We ran DFT (r2SCAN) on tetragonal intermetallic MgTa [#129] and found that its crystallographic density Dx is 8.50 g/cm^3, its energy above the lowest-energy combination of other phases is 89 meV per atom, its E_coh is 4.75 eV per atom and its DOS at the Fermi level is 0.56 per eV per atom.
We ran DFT (r2SCAN) on monoclinic zinc platinum oxide (ZnPtO₂) [#7] and found that its crystallographic density Dx is 10.09 g/cm^3, its energy above the lowest-energy combination of other phases is 81 meV per atom, its E_coh is 4.21 eV per atom and its DOS at the Fermi level is 0.08 per eV per atom.
We ran DFT (r2SCAN) on orthorhombic Mo₄CH₂ [#55] and found that its crystallographic density Dx is 9.17 g/cm^3, its energy above the lowest-energy combination of other phases is 43 meV per atom, its E_coh is 5.05 eV per atom and its DOS at the Fermi level is 0.37 per eV per atom.
When monoclinic MoYSbO₇ [#11] is calculated with r2SCAN+rVV10, the crystallographic density Dx is 4.34 g/cm^3, the energy above the lowest-energy combination of other phases is 54 meV per atom and the E_coh is 5.71 eV per atom.
We ran r2SCAN+rVV10 on tetragonal intermetallic V₂Bi [#139] and found that its crystallographic density Dx is 8.56 g/cm^3, its E_coh is 4.11 eV per atom and its DOS at the Fermi level is 0.50 per eV per atom.
When monoclinic NbTaGe₂As₆ [#12] is calculated with r2SCAN+rVV10, the crystallographic density Dx is 7.58 g/cm^3, the energy above the lowest-energy combination of other phases is 101 meV per atom, the E_coh is 4.44 eV per atom and the DOS at the Fermi level is 0.18 per eV per atom.
When Y3WN5 [C2/m] is calculated with DFT (r2SCAN), the crystallographic density Dx is 6.64 g/cm^3, the energy above the lowest-energy combination of other phases is 186 meV per atom and the E_coh is 6.28 eV per atom.
When orthorhombic sodium lanthanum ruthenium arsenide (NaLaRu₄As₄) [#65] is calculated with DFT (r2SCAN), the crystallographic density Dx is 7.71 g/cm^3, the energy above the lowest-energy combination of other phases is -4 meV per atom, the E_coh is 4.82 eV per atom and the DOS at the Fermi level is 0.36 per eV per atom.
We ran r2SCAN+U on triclinic barium nickel hafnium oxide (BaNi₂HfO₆) [#1] and found that its crystallographic density Dx is 7.28 g/cm^3.
We ran r2SCAN+rVV10 on triclinic lanthanum vanadium telluride (La₂VTe₅) [#2] and found that its crystallographic density Dx is 6.74 g/cm^3, its energy above the lowest-energy combination of other phases is 29 meV per atom, its E_coh is 4.60 eV per atom and its DOS at the Fermi level is 0.19 per eV per atom.
When triclinic calcium yttrium antimonide (Ca₃Y₂Sb₄) [#2] is calculated with DFT (r2SCAN), the crystallographic density Dx is 4.82 g/cm^3, the energy above the lowest-energy combination of other phases is 23 meV per atom and the E_coh is 4.04 eV per atom.
We ran r2SCAN+rVV10 on Ba4Zr3Ti(BO3)8 [R-3c] and found that its crystallographic density Dx is 4.39 g/cm^3, its energy above the lowest-energy combination of other phases is 6 meV per atom and its E_coh is 6.95 eV per atom.
When hexagonal calcium cadmium selenide (CaCdSe₂) [#194] is calculated with DFT (r2SCAN), the crystallographic density Dx is 5.17 g/cm^3, the energy above the lowest-energy combination of other phases is 181 meV per atom and the E_coh is 3.42 eV per atom.
We ran r2SCAN+rVV10 on tetragonal Mn₂TeCl₂ [#119] and found that its crystallographic density Dx is 3.82 g/cm^3, its energy above the lowest-energy combination of other phases is 92 meV per atom and its E_coh is 3.54 eV per atom.
We ran r2SCAN+rVV10 on Cu2RuS3 [P1] and found that its crystallographic density Dx is 6.16 g/cm^3, its energy above the lowest-energy combination of other phases is 60 meV per atom and its E_coh is 4.45 eV per atom.
We ran DFT (r2SCAN) on hexagonal LaTa₇O₁₉ (lanthanum heptatantalate) [#188] and found that its crystallographic density Dx is 8.40 g/cm^3, its energy above the lowest-energy combination of other phases is -14 meV per atom and its E_coh is 7.42 eV per atom.
We ran r2SCAN+U on triclinic iron vanadium oxide (FeV₂O₅) [#2] and found that its crystallographic density Dx is 4.05 g/cm^3 and its energy above the lowest-energy combination of other phases is 46 meV per atom.
We ran r2SCAN+rVV10 on hexagonal CrC (chromium monocarbide) [#194] and found that its crystallographic density Dx is 6.18 g/cm^3, its E_coh is 5.70 eV per atom and its DOS at the Fermi level is 0.31 per eV per atom.
We ran DFT (r2SCAN) on LuRu [Pm-3m] and found that its crystallographic density Dx is 12.61 g/cm^3, its energy above the lowest-energy combination of other phases is -3 meV per atom, its E_coh is 5.76 eV per atom and its DOS at the Fermi level is 0.79 per eV per atom.
We ran DFT (r2SCAN) on orthorhombic magnesium indium aluminum oxide (MgInAlO₄) [#62] and found that its crystallographic density Dx is 4.73 g/cm^3 and its E_coh is 5.34 eV per atom.
We ran DFT (r2SCAN) on Pd3InSi4 [C2/m] and found that its crystallographic density Dx is 6.67 g/cm^3, its energy above the lowest-energy combination of other phases is 115 meV per atom, its E_coh is 4.47 eV per atom and its DOS at the Fermi level is 0.23 per eV per atom.
We ran r2SCAN+U on triclinic nickel molybdenum oxide (Ni₂MoO₅) [#2] and found that its crystallographic density Dx is 5.71 g/cm^3 and its energy above the lowest-energy combination of other phases is 20 meV per atom.
We ran r2SCAN+U on monoclinic scandium molybdenum oxide (ScMoO₂) [#15] and found that its crystallographic density Dx is 5.14 g/cm^3 and its energy above the lowest-energy combination of other phases is 277 meV per atom.
When triclinic SiAs₂S₅ [#2] is calculated with r2SCAN+rVV10, the crystallographic density Dx is 2.94 g/cm^3, the energy above the lowest-energy combination of other phases is 9 meV per atom and the E_coh is 3.67 eV per atom.